ordered ZrSnS₃.₅Se₀.₅ in Pm, no. 6, isolated sheet, 1-layer-thick film by DFT (LDA) → valence band maximum below the vacuum level 6.6 eV